When In₂Ga₄NP₄As [P1] is calculated with DFT-LDA, the energy of mixing from In6NP4As and Ga6NP4As in the R3 structure is -4.565 meV/atom.